First-principles data

| formula | symmetry | theory | result |
|---|---|---|---|
| Sr-Mg-Au-Zn compound SrMg2Au4Zn | R-3m | DFT-r2SCAN | Au 5d orbital occupancy per atom 9.8; mean energy of the filled gold 5d states measured from the Fermi level -4.88 eV; Zn 3d orbital occupancy per atom 10; mean energy of the filled zinc 3d states measured from the Fermi level -7.81 eV |
| LaCr4Am3O12 | Pm | r²SCAN+U | Am 6d orbital occupancy per atom 1.1; Am 6d-band center vs. VBM (occupied states) -4.76 eV; Am 5f orbital occupancy per atom 6.2; Am 5f-band center vs. VBM (occupied states) -0.85 eV; O 2p orbital occupancy per atom 4.9; O 2p-band center vs. VBM (occupied states) -4.27 eV |
| Sr-Pd-Bi compound Sr4Pd3Bi8 | P-4m2 | r²SCAN+rVV10 | Pd 4d orbital occupancy per atom 9.4; mean energy of the filled palladium 4d states measured from the Fermi level -3.15 eV; Bi 6s orbital occupancy per atom 1.8; mean energy of the filled bismuth 6s states measured from the Fermi level -10.75 eV; Bi 6p orbital occupancy per atom 3.7; mean energy of the filled bismuth 6p states measured from the Fermi level -2.17 eV |
| Ca-In-Bi compound Ca5In2Bi6 | Pbam | r²SCAN+rVV10 | In 5s orbital occupancy per atom 1.2; mean energy of the filled indium 5s states measured from the Fermi level -5.86 eV; In 5p orbital occupancy per atom 2.1; Bi 6s orbital occupancy per atom 1.8; mean energy of the filled bismuth 6s states measured from the Fermi level -10.68 eV; Bi 6p orbital occupancy per atom 4.1 |
| scandium gallium antimonide (Sc5GaSb2) | I4/mcm | DFT-r2SCAN | Sc 3d orbital occupancy per atom 1.9; mean energy of the filled scandium 3d states measured from the Fermi level -1.64 eV; Ga 4s orbital occupancy per atom 1.2; mean energy of the filled gallium 4s states measured from the Fermi level -6.45 eV; Ga 4p orbital occupancy per atom 2.7; mean energy of the filled gallium 4p states measured from the Fermi level -2.11 eV |
| Na4AlSbO6 | C2 | DFT-r2SCAN | Al 3p orbital occupancy per atom 0.7; Al 3p-band center vs. VBM (occupied states) -2.74 eV; Sb 5s orbital occupancy per atom 0.7; Sb 5s-band center vs. VBM (occupied states) -6.96 eV; Sb 5p orbital occupancy per atom 1.1; Sb 5p-band center vs. VBM (occupied states) -3.68 eV |
| Mg2Ir5SnB2 | P4/mbm | DFT-r2SCAN | Ir 5d orbital occupancy per atom 8.1; mean energy of the filled iridium 5d states measured from the Fermi level -3.43 eV; Sn 5s orbital occupancy per atom 1.3; mean energy of the filled tin 5s states measured from the Fermi level -9.33 eV; Sn 5p orbital occupancy per atom 2.9; mean energy of the filled tin 5p states measured from the Fermi level -4.98 eV |
| thallium magnesium scandium telluride (TlMgScTe3) | P21/m | r²SCAN+rVV10 | Tl 6s orbital occupancy per atom 1.9; Tl 6s-band center vs. VBM (occupied states) -5.07 eV; Tl 6p orbital occupancy per atom 1.0; Sc 3d orbital occupancy per atom 1.7; Sc 3d-band center vs. VBM (occupied states) -2.17 eV; Te 5s orbital occupancy per atom 1.8 |
| Zr-Ni-Cu compound ZrNi2Cu | Pmmn | DFT-r2SCAN | Zr 4d orbital occupancy per atom 3.3; mean energy of the filled zirconium 4d states measured from the Fermi level -2.75 eV; Ni 3d orbital occupancy per atom 8.9; mean energy of the filled nickel 3d states measured from the Fermi level -1.92 eV; Cu 3d orbital occupancy per atom 9.7; mean energy of the filled copper 3d states measured from the Fermi level -3.40 eV |
| KPuSn2F8 | P-1 | r²SCAN+U | K 3p orbital occupancy per atom 6.0; K 3p-band center vs. VBM (occupied states) -12.85 eV; Pu 6d orbital occupancy per atom 0.9; Pu 6d-band center vs. VBM (occupied states) -5.76 eV; Pu 5f orbital occupancy per atom 5.2; Pu 5f-band center vs. VBM (occupied states) -0.39 eV |
| Sb3Se4 | C2/m | r²SCAN+rVV10 | Sb 5s orbital occupancy per atom 1.9; mean energy of the filled antimony 5s states measured from the Fermi level -9.26 eV; Sb 5p orbital occupancy per atom 2.6; Se 4p orbital occupancy per atom 4.4; mean energy of the filled selenium 4p states measured from the Fermi level -3.75 eV |
| Cs6Ho21Te34Cl | C2/m | r²SCAN+rVV10 | Cs 5p orbital occupancy per atom 6.0; Cs 5p-band center vs. VBM (occupied states) -8.62 eV; Ho 5d orbital occupancy per atom 1.9; Te 5s orbital occupancy per atom 1.7; Te 5s-band center vs. VBM (occupied states) -10.51 eV; Te 5p orbital occupancy per atom 4.6 |
| Cu2RhSe2S | C2/m | DFT-r2SCAN | S 3p orbital occupancy per atom 4.5; mean energy of the filled sulfur 3p states measured from the Fermi level -4.03 eV |
| ZrCuGeSb | P4/nmm | DFT-r2SCAN | Ge 4p orbital occupancy per atom 2.7; mean energy of the filled germanium 4p states measured from the Fermi level -3.27 eV; Sb 5s orbital occupancy per atom 1.5; mean energy of the filled antimony 5s states measured from the Fermi level -10.44 eV; Sb 5p orbital occupancy per atom 3.8; mean energy of the filled antimony 5p states measured from the Fermi level -3.80 eV |
| Zr-Zn-Al compound Zr2Zn3Al | P63/mmc | DFT-r2SCAN | Zr 4d orbital occupancy per atom 3.4; mean energy of the filled zirconium 4d states measured from the Fermi level -1.60 eV; Zn 3d orbital occupancy per atom 9.9; mean energy of the filled zinc 3d states measured from the Fermi level -7.43 eV; Al 3p orbital occupancy per atom 3.1; mean energy of the filled aluminum 3p states measured from the Fermi level -3.07 eV |
| K4Y3SbSe8 | R-3m | r²SCAN+rVV10 | K 3p orbital occupancy per atom 6.0; K 3p-band center vs. VBM (occupied states) -13.50 eV; Y 4d orbital occupancy per atom 1.7; Sb 5s orbital occupancy per atom 1.9; Sb 5s-band center vs. VBM (occupied states) -7.75 eV; Sb 5p orbital occupancy per atom 2.3 |
| Li4Pb3O8 | R-3m | DFT-r2SCAN | Pb 6s orbital occupancy per atom 0.9; Pb 6s-band center vs. VBM (occupied states) -6.65 eV; Pb 6p orbital occupancy per atom 0.9; Pb 6p-band center vs. VBM (occupied states) -3.06 eV; O 2p orbital occupancy per atom 5.0; O 2p-band center vs. VBM (occupied states) -1.70 eV |
| Ba9Sb3N2 | P-3m1 | r²SCAN+rVV10 | N 2p orbital occupancy per atom 4.7; mean energy of the filled nitrogen 2p states measured from the Fermi level -2.67 eV |
| Y-Ag compound Y2Ag5 | Ibam | DFT-r2SCAN | Y 4d orbital occupancy per atom 2.1; mean energy of the filled yttrium 4d states measured from the Fermi level -2.09 eV; Ag 4d orbital occupancy per atom 9.8; mean energy of the filled silver 4d states measured from the Fermi level -5.13 eV |
| La-Rh-Ga compound LaRhGa4 | Pmma | DFT-r2SCAN | La 5d orbital occupancy per atom 2.2; mean energy of the filled lanthanum 5d states measured from the Fermi level -2.96 eV; La 4f orbital occupancy per atom 0.2; mean energy of the filled lanthanum 4f states measured from the Fermi level -1.80 eV; Rh 4d orbital occupancy per atom 8.3; mean energy of the filled rhodium 4d states measured from the Fermi level -3.49 eV |
| zirconium iron boride (ZrFe5B2) | Immm | DFT-r2SCAN | Zr 4d orbital occupancy per atom 3.1; mean energy of the filled zirconium 4d states measured from the Fermi level -2.66 eV; Fe 3d orbital occupancy per atom 6.7; mean energy of the filled iron 3d states measured from the Fermi level -2.82 eV; B 2p orbital occupancy per atom 2.8; mean energy of the filled boron 2p states measured from the Fermi level -3.98 eV |
| niobium molybdenum telluride (NbMoTe4) | Pm | r²SCAN+rVV10 | Te 5p orbital occupancy per atom 4.1; mean energy of the filled tellurium 5p states measured from the Fermi level -2.92 eV |
| Ti8VBi2 | C2/m | DFT-r2SCAN | Ti 3d orbital occupancy per atom 3.0; mean energy of the filled titanium 3d states measured from the Fermi level -1.30 eV; V 3d orbital occupancy per atom 4.0; mean energy of the filled vanadium 3d states measured from the Fermi level -1.38 eV; Bi 6s orbital occupancy per atom 1.6; mean energy of the filled bismuth 6s states measured from the Fermi level -12.03 eV |
| BaSrZn2O2Se2 | P3m1 | DFT-r2SCAN | Se 4p orbital occupancy per atom 5.3; Se 4p-band center vs. VBM (occupied states) -1.80 eV |